Calculated properties

formula  symmetry  theory  result
Mg2Sc5  I4/mmm  r2SCAN meta-GGA  permittivity at 633 nm (ε1) -4.6; permittivity at 633 nm (ε2) 17
Bi2MgSrNa2  Pmc2_1  r2SCAN+rVV10  shear modulus 14.8 GPa; Young's modulus 38.0 GPa; Poisson ratio 0.28; density 5.19 g/cm³; hydrostatic bulk modulus 28.6 GPa; universal anisotropy index 0.92